Simulation summary

Compound & Symmetry & Case & Method & Computed bandgap energy [eV] \\
\hline
Mg$_{2}$ScZn(1 0 0) slab & I4/mmm, no. 139 & 9.0 Å thick & r²SCAN & 0.00 \\